Simulation summary

oxygen vacancy (V_O) close to the interface between amorphous ZrO2 and amorphous Al2O3, 5.4 Å into the amorphous ZrO2 from interface 1, total charge 0, reaction: the O vacancy + H2 → 2 H on its cations | r²SCAN+rVV10 (remark: one path at one site in one model; the H2 is bound to the site; not checked against measurements) | relative energy of the final state (zero: separated neutral site and H2 gas molecule): -1.67 eV
a-Si3N4 with 4.3 NH2 sites/nm² and 4.3 NH sites/nm², band of the antisymmetric C-H stretch of CH3 bonded to Si (6 modes per cell) at the reacting site after the step N-H* + SiMe3(NMe2) → N-SiMe3* + HNMe2, simulation cell of 1.2 nm² | rev-vdW-DF2 (remark: such values missed their lab check in r2SCAN+rVV10; one small patch, and a learned potential made the glass; the product may have lower forms) | intensity-weighted harmonic frequency ΣI_iω_i/ΣI_i: 3002 cm-1
elementary step MoO2Cl2* → MoOCl2* + O* on the Si-terminated (110) surface of Mo3Si at a preadsorbed Si coverage of 8.9 nm⁻², A = 1.35 nm² | harmonic transition-state theory on optB88-vdW//rev-vdW-DF2 (remark: the same calculation in rev-vdW-DF2 missed its lab check on clean surfaces' barriers; may be too fast, as any rise to the separated fragments isn't counted) | reactive sticking coefficient at 300 °C (log10): 0.0
zinc-blende GaAs (space group F-43m), Sb on Ga's site, net spin 0 μB at charge +2 and 1 μB at charge +1 | HSE06 + one-dimensional multiphonon theory (remark: from an extrapolated curve; other routes probably dominate; such values missed their lab check badly, and real capture can be far faster) | electron capture cross-section σ_n at 300 K via direct multiphonon emission, defect charge q = +2 before capture: 2.5e-16 cm² | electron capture cross-section σ_n at 150 K via direct multiphonon emission, defect charge q = +2 before capture: 1.8e-17 cm² | electron capture cross-section σ_n at 450 K via direct multiphonon emission, defect charge q = +2 before capture: 1.1e-15 cm² | direct multiphonon rate coefficient for electron capture at T = 300 K into the defect with initial charge q = +2: 1.2e-08 cm³/s | activation energy of the electron capture cross-section near 300 K, charge state +2: 0.10 eV
zircon-type hafnium silicate, P-P pair (P_{Si}–P_{Si}), charge +1, spin 1/2, about C1 symmetry, nucleus: Hf with 8 O at 2.10 to 2.37 Å, 3.52 Å from the atom with the most spin | PBEsol on HSE06 geometries (remark: this charge is never the stable one; the isotropic part lacks core polarization) | ¹⁷⁷Hf Fermi contact hyperfine interaction: -5.98 MHz | ¹⁷⁷Hf anisotropic hyperfine parameter b (A∥ = a + 2b): 0.60 MHz
a shorted capacitor of tetragonal (P4mm) PbZr0.5Ti0.5O3 (001) between Ni(001) electrodes, 17 cation planes thick, ending in (Zr,Ti)O2, ordered alloy, fcc Ni strained to fit the film, abrupt single-domain model | r²SCAN+rVV10 (remark: not checked against measurements; carriers spilled into the film in r2SCAN+rVV10, so barriers and fields reflect a pinned band edge, not the interface) | ratio of the out-of-plane polarization in the middle of the film to that of the bulk: 85 %
α-Al2O3 (space group R-3c), interstitial Ag, in its lowest form at each charge | r²SCAN (remark: the same atoms are lower as another defect; the supercell may bias an open shell's anisotropy; not checked against measurements) | lowest eigenvalue of the elastic dipole tensor in charge state +3, with the Fermi level at the VBM (positive for lattice expansion): 20.6 eV | intermediate principal double-force moment of the defect (elastic dipole, positive = expansive), charge +3, Fermi level at the top of the valence band: 20.6 eV | most positive principal value of the elastic dipole tensor for charge state +3, Fermi level pinned at the VBM (positive for an expansive defect): 58.6 eV
tetragonal ordered Mg0.5Zn0.5Se (space group P-4m2, #115), P at an interstitial site, alloy with ordered site occupancies | HSE (remark: a lower state may be missing; a charge may not be stable; the host's gap may be too narrow; this method missed its lab check) | (+/0) donor level above the valence band: 1.54 eV | (+/0) donor level below the conduction band: 1.40 eV | (0/−) acceptor level above the valence band: 1.69 eV | (0/−) acceptor level below the conduction band: 1.25 eV
an extra La atom in amorphous Al3O3N, charge +3, mean over cells | r²SCAN (remark: not checked against measurements; a learned potential made the glass) | ΔE‡ for 10 Å migration from the lowest-energy site: 4.71 eV
CoSi2 (space group Fm-3m), randomly placed Co atoms on Si sites, 5.8 per 100 lattice sites, or 9% of the Si sites, begun with parallel moments, atoms at rest, averaged over directions | r²SCAN + Kubo-Greenwood on PBEsol geometries (remark: this functional tends to overestimate metals' moments) | spin-up residual resistivity (spin parallel to the initial moments): 150 μΩ cm | residual resistivity ρ_↓ of the spin channel antiparallel to the initial magnetic moments: 300 μΩ cm
amorphous Ga-Zn-O with Ga:Zn = 1:1, Zn atom (bonded to 4 O; 3.03 Å from the defect) at an O vacancy (charge 0; the missing O was bonded to 4 Zn; nearest metals Zn at 1.8 Å, Zn at 1.8 Å, Zn at 1.9 Å, Zn at 3.0 Å and Ga at 3.3 Å) | HSE06 on r²SCAN geometries (remark: such values missed their lab check; a learned potential made the glass) | ⁶⁷Zn quadrupole coupling C_Q (eQV_zz/h): -35.1 MHz
α-MoO3(010) (initially bare) at a coverage of 10.8 HCl/nm², cell area 1.29 nm² | r²SCAN+rVV10 (remark: a rebuilt layer, which a real surface needn't reach; the slab may be too thin) | average Bader charge, before surface modification, on surface Mo atoms that receive 1 added Cl: 2.80 e | final-state mean Bader charge of surface molybdenum bonded to 1 added Cl: 2.73 e | mean interatomic distance, prior to modification, along the Mo–O back bonds that stay intact, for surface Mo binding 1 added Cl: 1.952 Å | mean interatomic distance along intact Mo–O back bonds in the modified surface, for surface Mo binding 1 added Cl: 1.900 Å
single Ag adatom at a densely packed step edge of Al(100) | RPBE | energy at the lower step edge relative to the terrace: -0.112 eV
cubic MgO (magnesium oxide) (space group Fm-3m, #225), N-Na pair (N_{O}–Na_{Mg}), lowest-energy configuration for each charge state | DD-r²SCAN (remark: not checked against measurements) | defect relaxation volume for q = 0: 8.1 Å³
H-occupied O vacancy in amorphous In-Ti oxide with In:Ti = 5:1, defect charge +1, H bridging two In at 1.81 and 2.26 Å, H to nearest O 2.43 Å | r²SCAN (remark: a learned potential made the glass; this method's wavenumbers just missed their lab check) | maximum harmonic vibrational wavenumber of H: 1474 cm-1 | Bader charge of H: -0.44 e
wurtzite aluminum nitride, Ti incorporated on the Al sublattice, q = -1, S = 1, approx. C3v | PBEsol on HSE06 geometries | N↑ − N↓ summed over all Al atoms: 0.29 electrons | N↑ − N↓ summed over all N atoms: 0.29 electrons | N↑ − N↓ summed over all Ti atoms: 1.42 electrons
Ga-site vacancy close to the interface of SiO2 on the polar GaN faces, d = 1.2 Å from interface 2 into GaN, (000-1) N-face of GaN abutting SiO2, NN: 4 N | HSE (remark: one site in one model; this method missed its lab check) | Fermi contact coupling of 14N at the atom carrying the most spin, charge state +4: 36.9 MHz
C2H5* → CH3* + CH2* on Al/Ru-terminated RuAl(110) | harmonic transition-state theory on RPBE//rev-vdW-DF2 | log10 k_fwd (s⁻¹) at 200 °C: 2.2 | log10 k_fwd (s⁻¹) at 300 °C: 4.2 | log10 k_fwd (s⁻¹) at 400 °C: 5.6 | log10 of the reverse reaction rate per site in s⁻¹ at unit coverages and 300 °C: 4.4
gas-phase dissociation SbCl2(NHtBu) → SbCl2 + NHtBu | r²SCAN-D4//ωB97X-D3(BJ) (remark: not checked against measurements) | D_0: 2.51 eV
AbbA BaaB stacking of GaSe-type In2SeTe (Te-In-In-Se from the bottom) on GaSe-type In2SeTe (Se-In-In-Te from the bottom), stacking order: bottom → top, anions: uppercase | rev-vdW-DF2 (remark: not checked against measurements; sensitive to the choice of valence shells) | interlayer spacing d (between the facing atomic planes): 3.310 Å
polar Pca2_1 ZrO2(001) slab between the N faces of two TiN(111) electrodes shorted together, abrupt monodomain MFM stack, ferroelectric of 8 cation layers, rs-TiN strained to its lattice, P with respect to cubic fluorite | r²SCAN+rVV10 (remark: not checked against measurements) | avg. out-of-plane polar cation–anion offset (bulk): 0.29 Å
polar orthorhombic (Pca21) ZrO2 with Si on 3.12% of the cation sites and Ti on 3.12% of the cation sites, stress-free, one quasi-random Zr30SiTiO64 cell, uniform polarization reversal with the polar and spacer layers swapping roles | r²SCAN+rVV10 (remark: the polar phase is strongly distorted) | anion switching displacement relative to the cations (mean): 0.363 Å | Z* of an anion averaged over its travel: -1.97 e
trigonal Cu2Al3 (space group P-3m1, #164), randomly placed Al atoms on Cu sites, 6.0 defects per 100 lattice sites, i.e. 15% of the Cu sublattice | GGA-PBEsol (remark: a cell changed shape, which a film might not allow; it may no longer have this structure) | ρ_calc: 4.29 g cm⁻³ | volume dilatation referred to a perfect lattice of as many sites (uncertain by no less than 0.5 percentage points): 4.9 %
clean m-HfO2(-111), C atom (bonded to N and 2 C; one of 2 alike) of intact adsorbed benzotriazole, adsorbed at a surface density of 0.76 × 10¹⁴ per cm² | r²SCAN ΔSCF on r²SCAN+rVV10 geometries (remark: not checked against measurements; at best metastable, as a reacted form is lower) | core-level C 1s binding-energy shift (relative to C bonded to N and 2 C in gaseous benzotriazole, a mean over 2 such atoms): 0.47 eV | initial-state part of the C 1s shift (relative to C bonded to N and 2 C in gaseous benzotriazole, a mean over 2 such atoms): 1.67 eV | final-state (screening) part of the C 1s shift (relative to C bonded to N and 2 C in gaseous benzotriazole, a mean over 2 such atoms): -1.20 eV